{"formula": "YScZn2", "sg": "#123", "xc": "r2SCAN+D3(BJ)", "remark": "doubtful", "resistivity times mean free path, ρλ (along c) [10⁻¹⁶ Ω m²]": 22.84}
{"formula": "SrLiSb", "sg": "#187", "xc": "optB88-vdW", "lowest optical phonon at the zone centre (negative if imaginary) [cm⁻¹]": 86.44}
{"formula": "SrAg2Te2", "sg": "P-3m1", "xc": "HISS+SOC", "calculated smallest direct gap [eV]": 1.817, "hole mass (harmonic mean over directions) [m_e]": 0.246}
{"formula": "HfPd2Al", "sg": "#194", "xc": "HISS", "calculated band gap [eV]": 0.0, "experiment": "HfPd2Al (L2_1, Fm-3m): band gap = 0 eV (a metal, no gap)"}
{"formula": "AgCuZn2", "sg": "#119", "xc": "PET-OMat-S (machine-learned potential)", "remark": "without LO-TO splitting", "highest zone-center phonon frequency [cm⁻¹]": 183}
{"formula": "La2PdCu", "sg": "#123", "xc": "DFT (PBEsol)", "bulk modulus [GPa]": 66}
{"formula": "ordered Mg0.4Zn0.6O", "sg": "#119", "case": "P = 3 GPa", "xc": "DFT-LDA", "volume [Å³ per atom]": 11}
{"formula": "Nb2VB4", "sg": "#71", "xc": "PET-OMAD-S (machine-learned potential)", "bulk modulus [GPa]": 246}
{"formula": "AuInPd", "sg": "#166", "xc": "r2SCAN meta-GGA", "density of states within about 0.2 eV of the Fermi level [states/eV per atom]": 0.339}
{"formula": "CsScO2", "sg": "#129", "xc": "DFT (PBEsol)", "formation energy [eV per atom]": -2.8}
{"formula": "K2PdBr4", "sg": "#139", "xc": "PBEsol+DMFT", "largest lasting moment of a d shell in the paramagnet [μB]": 0.000, "largest instantaneous moment of a d shell [μB]": 0.797}
{"formula": "MgCdSn2P2As2", "sg": "#1", "case": "[100] axis strained uniaxially by +1.5%", "xc": "HSE06 hybrid DFT", "longest distance from Cd to its first shell of neighbours [Å]": 2.677, "mean transverse strain [%]": -0.528}
{"formula": "Ba2SrNiO4", "sg": "C2/c", "xc": "r2SCAN meta-GGA", "calculated band gap [eV]": 1.1}
{"formula": "Cs2PdH4", "sg": "#136", "xc": "PET-OMAD-S (machine-learned potential)", "volume [Å³ per atom]": 23}
{"formula": "Au2AgSn", "sg": "P4/mmm", "xc": "r2SCAN meta-GGA", "density of states within about 0.2 eV of the Fermi level [states/eV per atom]": 0.269, "mean Fermi velocity [10⁵ m/s]": 10.42, "Drude plasma energy (mean over directions) [eV]": 6.967, "Drude plasma energy (in the basal plane) [eV]": 6.991, "Drude plasma energy (along c) [eV]": 6.917, "resistivity times mean free path, ρλ (mean over directions) [10⁻¹⁶ Ω m²]": 12.07}
{"formula": "Fr2CuAgS4", "sg": "#38", "xc": "DFT (PBEsol)", "formation energy [eV per atom]": -0.5}
{"formula": "BaCd2S3", "sg": "#71", "xc": "HSE06 hybrid DFT", "volume [Å³ per atom]": 24}
{"formula": "Ge3S2SeTe3", "sg": "#146", "case": "with the lattice vectors of Hf3S2SeTe3", "xc": "HISS", "calculated band gap [eV]": 0.0}
{"formula": "SrNiAuZn2", "sg": "Cmcm", "xc": "DFT (PBEsol)", "lowest optical phonon at the zone centre (negative if imaginary) [cm⁻¹]": 50.84}
{"formula": "Sc3RhIn3Si2", "sg": "P-62m", "xc": "r2SCAN meta-GGA", "remark": "doubtful", "density of states within about 0.2 eV of the Fermi level [states/eV per atom]": 0.302}
{"formula": "PtRh2Ga", "sg": "#65", "xc": "PBEsol+DMFT", "calculated band gap [eV]": 0.0}
{"formula": "CaPdAlSi2", "sg": "#119", "xc": "SevenNet-0 (machine-learned potential)", "formation energy [eV per atom]": -0.6}
{"formula": "LaAlSn", "sg": "#187", "xc": "MS1", "formation energy [eV per atom]": -0.7}
{"formula": "Y2AsBi", "sg": "#129", "xc": "HSE06 hybrid DFT", "calculated band gap [eV]": 0.0}
{"formula": "Ba2ZnO2Cl2", "sg": "#12", "xc": "DFT (PBEsol)", "shear modulus (Hill average) [GPa]": 18.35, "Young's modulus (Hill average) [GPa]": 47.84, "Poisson's ratio (Hill average)": 0.304, "longitudinal speed of sound in a polycrystal [km/s]": 3.729, "transverse speed of sound in a polycrystal [km/s]": 1.980}
{"formula": "Ni3InSn2", "sg": "#191", "case": "(0001) biaxial strain, ε_∥ = +3%, ε_⊥ = 0", "xc": "SG4", "lowest optical phonon at the zone centre (negative if imaginary) [cm⁻¹]": 83.35}
{"formula": "MoTaNbC3", "sg": "#164", "xc": "r2SCAN+rVV10", "volume [Å³ per atom]": 11}
{"formula": "KNbTe2", "sg": "P-6m2", "xc": "DFT (PBEsol)", "remark": "doubtful", "static dielectric constant": 16}
{"formula": "YLiSSe", "sg": "#35", "xc": "DD-r2SCANH", "calculated smallest direct gap [eV]": 3.419}
{"formula": "Ba2SrAu", "sg": "#123", "xc": "DFT (PBEsol)", "formation energy [eV per atom]": -0.4}
{"formula": "KNaAu2S2", "sg": "#38", "xc": "DFT (PBEsol)", "transverse speed of sound in a polycrystal [km/s]": 1.067, "elastic Debye temperature [K]": 121.5}
{"formula": "LiAg4H5", "sg": "#87", "case": "with the lattice vectors of LiAg4F5", "xc": "DFT (PBEsol)", "density of states within about 0.2 eV of the Fermi level [states/eV per atom]": 0.057}